According to hybrid DFT (HSE06), a Pt<sub>Pd</sub> center (9-fold site) in CaPd<sub>4</sub>Ga<sub>6</sub> (P-6m2) (1 in 12) has a density of states within about 0.4 eV of the Fermi level of 0.302 states/eV per atom.

At the r²SCAN+rVV10 level, Mn<sub>3</sub>Re<sub>3</sub>Cd<sub>2</sub>Ge<sub>4</sub> (Cmmm) shows a density of states within about 0.4 eV of the Fermi level of 0.526 states/eV per atom, a spin polarisation near the Fermi level of -38.94 % and a largest spin moment on one atom of 3.576 μB.

According to r²SCAN+D3(BJ), a V<sub>C</sub><sup>×</sup> center (next to 1 Ge and 3 Sn) in ordered Sn<sub>0.5</sub>Ge<sub>1.5</sub>C (P3m1) (24-atom cell) has a density of states within about 0.4 eV of the Fermi level of 0.217 states/eV per atom.

At the DFT (PBEsol) level, Sn substituting for In (site 1 of 2) in Sc4NiIn3 (P4/mmm) (1 in 12) shows a density of states within about 0.4 eV of the Fermi level of 0.719 states/eV per atom, a spin polarisation near the Fermi level of 6.95 % and a largest spin moment on one atom of 0.322 μB.

According to hybrid DFT (HSE06), an In<sub>Zn</sub> center (site 2 of 5) in Y<sub>2</sub>AuZn<sub>7</sub> (C222) (1 in 21) has a density of states within about 0.4 eV of the Fermi level of 0.428 states/eV per atom.

According to hybrid DFT (HSE06), a Ni<sub>Cu</sub> center in CaCuSn (P4/nmm) (1 in 8) has a density of states within about 0.4 eV of the Fermi level of 0.412 states/eV per atom.

According to MS1, a Nb<sub>Zr</sub> center (site 1 of 4) in Zr<sub>5</sub>Te<sub>6</sub> (P-3m1) (1 in 15) has a density of states within about 0.4 eV of the Fermi level of 0.608 states/eV per atom.

At the DFT (PBEsol) level, V substituting for Hf in HfTi3Al2 (P-3m1) (1 in 6) shows a density of states within about 0.4 eV of the Fermi level of 1.000 states/eV per atom.

According to DFT (r2SCAN), TaTi<sub>3</sub>Si<sub>2</sub>Ge<sub>2</sub> (Pmm2) has a density of states within about 0.4 eV of the Fermi level of 0.514 states/eV per atom.

At the MS1 level, Nb<sub>2</sub>AlMo (Fm-3m) shows a density of states within about 0.4 eV of the Fermi level of 0.859 states/eV per atom.

According to hybrid DFT (HSE06), a V<sub>Si</sub><sup>×</sup> center (site 2 of 2) in ordered Ti<sub>5</sub>Ge<sub>1.5</sub>Si<sub>1.5</sub> (Amm2) (32-atom cell) has a density of states within about 0.4 eV of the Fermi level of 0.532 states/eV per atom.

According to hybrid DFT (HSE06), yttrium monosilicide (YSi) (Cmcm) has a density of states within about 0.4 eV of the Fermi level of 0.491 states/eV per atom, a shear modulus (Hill average) of 68.47 GPa, a Young's modulus (Hill average) of 164.1 GPa, a Poisson's ratio (Hill average) of 0.198, a longitudinal speed of sound in a polycrystal of 6.365 km/s and a transverse speed of sound in a polycrystal of 3.905 km/s.

According to BEEF-vdW, Sc3CoAu2 (P4/mmm) has a density of states within about 0.4 eV of the Fermi level of 0.747 states/eV per atom, a spin polarisation near the Fermi level of 2.43 % and a largest spin moment on one atom of 0.859 μB.

At the HISS level, HfCu<sub>4</sub>Al (F-43m) shows a density of states within about 0.4 eV of the Fermi level of 0.335 states/eV per atom.

According to r²SCAN+rVV10, a Sb<sub>Se</sub> center in ordered GeS<sub>0.5</sub>Se<sub>0.5</sub> (P3m1) (1 in 9) has a density of states within about 0.4 eV of the Fermi level of 0.098 states/eV per atom.

At the AM05 level, PdAl<sub>2</sub> (Fm-3m) shows a density of states within about 0.4 eV of the Fermi level of 0.394 states/eV per atom.

At the r²SCAN+SOC level, ZrTiN (Pmmn) shows a density of states within about 0.4 eV of the Fermi level of 0.666 states/eV per atom.

At the DFT (PBEsol) level, a V<sub>O</sub><sup>×</sup> center in CrSnO<sub>2</sub> (R-3m) (28-atom cell) shows a density of states within about 0.4 eV of the Fermi level of 0.267 states/eV per atom, a spin polarisation near the Fermi level of 42.65 %, a net spin moment of the cell of 20.13 μB and a largest spin moment on one atom of 2.514 μB.

According to DFT (PBEsol), a Zn<sub>Sb</sub><sup>×</sup> center in Rh<sub>4</sub>Zn<sub>3</sub>Sb (I4/mmm) (32-atom cell) has a density of states within about 0.4 eV of the Fermi level of 0.328 states/eV per atom.

According to DFT (r2SCAN), a Zn<sub>Cu</sub> center in RhCuSe<sub>4</sub> (P2/m) (1 in 4) has a density of states within about 0.4 eV of the Fermi level of 0.278 states/eV per atom.

According to hybrid DFT (HSE06), a neutral C interstitial in Ba2SrIn (P4mm) (32-atom cell) has a density of states within about 0.4 eV of the Fermi level of 0.896 states/eV per atom.

According to DFT (r2SCAN), Pt<sub>7</sub>Ag<sub>4</sub> (C2/m) has a density of states within about 0.4 eV of the Fermi level of 0.707 states/eV per atom.

At the DFT (PBEsol) level, Ca<sub>4</sub>AlSn<sub>3</sub> (I4/mcm) shows a density of states within about 0.4 eV of the Fermi level of 0.291 states/eV per atom, a shear modulus (Hill average) of 26.26 GPa, a Young's modulus (Hill average) of 65.33 GPa, an elastic constant C11 of 72.66 GPa, an elastic constant C12 of 35.27 GPa and an elastic constant C13 of 18.42 GPa.

At the DFT (r2SCAN) level, V<sub>4</sub>AuC<sub>2</sub>S (P-6m2) shows a density of states within about 0.4 eV of the Fermi level of 0.634 states/eV per atom.

According to r²SCAN+rVV10, Mo substituting for Ta in TaIrSi (Pnma) (1 in 8) has a density of states within about 0.4 eV of the Fermi level of 0.324 states/eV per atom.

According to DFT (r2SCAN), Nb3WMo8 (Immm) has a density of states within about 0.4 eV of the Fermi level of 0.496 states/eV per atom.

At the SCAN level, ZrP (R3m) shows a density of states within about 0.4 eV of the Fermi level of 0.258 states/eV per atom.

At the DFT (r2SCAN) level, a neutral Sr vacancy in Sr2CoPtN (P4/mmm) (30-atom cell) shows a density of states within about 0.4 eV of the Fermi level of 0.505 states/eV per atom.

According to r²SCAN+SOC, a Bi<sub>Ta</sub> center in β-ditantalum nitride (1 in 18) has a density of states within about 0.4 eV of the Fermi level of 0.381 states/eV per atom.

At the DFT (r2SCAN) level, a Sn<sub>Al</sub> center (6-fold site) in Cu<sub>2</sub>Al<sub>3</sub> (P-3m1) (1 in 18) shows a density of states within about 0.4 eV of the Fermi level of 0.243 states/eV per atom.

According to N12, a Zr<sub>Ta</sub> center in TaW<sub>3</sub> (P4/mmm) (1 in 8) has a density of states within about 0.4 eV of the Fermi level of 0.441 states/eV per atom.

According to DFT (r2SCAN), Ni substituting for Pt in Sr5Pt2Sn (Fmmm) (1 in 8) has a density of states within about 0.4 eV of the Fermi level of 0.544 states/eV per atom.